Simulation summary

Within r2SCAN+rVV10, the Cs-Na-Al-Bi compound Cs2NaAlBi2 (space group Ibam, no. 72) is found to have a V/N of 38 Å3/atom.
hematite (Fe2O3) was studied in DFT-HSE06, where its maximum on-site magnetic moment equals 3.93 Bohr magnetons, its magnetisation μ0M equals 0.00 T and its FM stabilisation energy against the most favourable competing order equals -245 meV per magnetic atom. When Fe2O3 (R-3c) is measured, the ordered moment is 5 μB (α, corundum, for Fe) and the saturation magnetisation is 0.00264 T (hematite, 273 K, weak moment of canted antiferromagnet).
defect chalcopyrite CdAl2Se4 (space group I-4) was studied in r2SCAN+rVV10, where its E_form equals -1.0 eV per atom.
FeI7Te (space group R3m, no. 160) was studied in DFT-PBE, where its volumetric mass density equals 3.75 g/cc, its E_compound − E_competing phases equals 15 meV per atom and its E_coh per atom equals 1.97 eV per atom.
Within DFT-r2SCAN, Fe2SbTe3 (space group Pm) is found to have a volumetric mass density of 7.99 g/cc, an E_compound − E_competing phases of 96 meV per atom, an E_coh per atom of 3.14 eV per atom and a N(EF) of 0.10 per eV per atom.
Within DD-r2SCANH with spin-orbit coupling, Li5CuN2 (space group Pmmm) is found to have a computed band-gap energy of 1.1 eV.
Within DFT-r2SCAN, the La-In compound LaIn2 (space group Imma, no. 74) is found to have a V/N of 28 Å3/atom.
Within r2SCAN+rVV10, Y3AgRh2Te4 (yttrium silver rhodium telluride) (space group I-42d, no. 122) is found to have an E_form of -1.1 eV per atom.
Si3O5(OH)2 (space group C2) was studied in r2SCAN+rVV10, where its E_form equals -2.5 eV per atom.
Within DFT-r2SCAN, RuRh3B4 (ruthenium rhodium boride) (space group Pmm2, no. 25) is found to have a magnetic moment of 0.0 μB/atom.
Within DFT-HSE06, ordered K0.5Li0.5MgH3 (space group P-31m, no. 162) is found to have a magnetic moment of 0.0 μB/atom.
Within r2SCAN+U, Mn2VO6 (manganese vanadium oxide) (space group P42/mnm, no. 136) is found to have a maximum on-site magnetic moment of 2.72 Bohr magnetons, a magnetisation μ0M of 0.95 T and a FM stabilisation energy against the most favourable competing order of 15.6 meV per magnetic atom.
Na2O5Si2 (space group Ccc2, no. 37) was studied in DFT-r2SCAN, where its computed band-gap energy equals 5.1 eV.
TaSe2 (tantalum selenide) (space group P-3m1, no. 164) was studied in r2SCAN+D4, where its maximum on-site magnetic moment equals 0.41 Bohr magnetons, its magnetisation μ0M equals 0.13 T, its abs((N_↑ − N_↓)/(N_↑ + N_↓)) at EF equals 35 % and its FM stabilisation energy against the most favourable competing order equals 1 meV per magnetic atom.
AgAlAsCl7 (space group P63mc, no. 186) was studied in DFT-r2SCAN, where its V/N equals 30 Å3/atom.
Within DFT-HSE06, PRuS (space group P21/c, no. 14) is found to have a computed Eg (direct) of 1.83 eV.